First-principles data

r²SCAN+rVV10 gives wurtzite-type GaN with zinc substituted on 4.17% and niobium on 2.08% of the cation sites (cell and ions relaxed to zero stress, single Ga45Zn2NbN48 SQS cell) (remark: this method missed its lab check) a high-frequency dielectric constant perpendicular to the c axis of 5.54 and an ion-clamped dielectric constant parallel to c of 5.74.
r²SCAN+rVV10 predicts that wz-ZnO with Mg on 50% of all cation sites, ordered into alternate cation layers along c (Zn24Mg24O48 supercell, cell shape and volume relaxed to zero stress) (remark: this method missed its lab check) has a high-frequency dielectric constant perpendicular to the c axis of 3.47 and an ion-clamped dielectric constant parallel to c of 3.44.
DFT-PBEsol gives wurtzite AlN with Ca on 12.5% of the cation sites and Zr on 12.5% of the cation sites (stress-free, one quasi-random Al36Ca6Zr6N48 cell) (remark: the same calculation in r2SCAN+rVV10 missed its lab check) a high-frequency dielectric constant perpendicular to the c axis of 5.36 and an ion-clamped dielectric constant parallel to c of 5.63.
r²SCAN+rVV10 gives wurtzite-type Al0.75Sc0.25N with calcium substituted on 2.08% and silicon on 2.08% of the cation sites (cell and ions relaxed to zero stress, single Al34Sc12SiCaN48 SQS cell) (remark: this method missed its lab check) a high-frequency dielectric constant perpendicular to the c axis of 4.82 and an ion-clamped dielectric constant parallel to c of 5.02.
DFT-r2SCAN predicts that wurtzite-type GaN containing O at 12.5% of anion sites and charge-balancing cation vacancies at 4.17% of cation sites (Ga46N42O6 supercell, cell shape and volume relaxed to zero stress) (remark: the same calculation in r2SCAN+rVV10 missed its lab check) has a high-frequency dielectric constant perpendicular to the c axis of 5.09 and an ion-clamped dielectric constant parallel to c of 5.25.
DFT-PBEsol predicts that AlN (wurtzite), Zr content 18.8% of cation sites, compensating cation vacancies 6.25% of cation sites (cell and ions relaxed to zero stress, single Al36Zr9N48 SQS cell) (remark: the same calculation in r2SCAN+rVV10 missed its lab check) has a high-frequency dielectric constant perpendicular to the c axis of 5.42 and an ion-clamped dielectric constant parallel to c of 5.71.
r²SCAN+rVV10 predicts that wurtzite AlN with B on 12.5% of the cation sites and La on 12.5% of the cation sites (stress-free, one quasi-random Al36B6La6N48 cell) (remark: this method missed its lab check) has a high-frequency dielectric constant perpendicular to the c axis of 5.03 and an ion-clamped dielectric constant parallel to c of 5.13.
DFT (LDA) predicts that wurtzite Al0.75Sc0.25N alloyed with Y at 8.33% of the cation sites (cell and ions relaxed to zero stress, single Al32Sc12Y4N48 SQS cell) (remark: the same calculation in r2SCAN+rVV10 missed its lab check) has a high-frequency dielectric constant perpendicular to the c axis of 5.44 and an ion-clamped dielectric constant parallel to c of 5.68.